formula; space group; functional; result
Rb2HfS4; Pbca, orthorhombic; r2SCAN+rVV10; "modulus of rigidity 14 GPa; modulus of elasticity 35 GPa"
FeGa2Al6; P-62m, hexagonal; r2SCAN+rVV10; E_form -0.05 eV per atom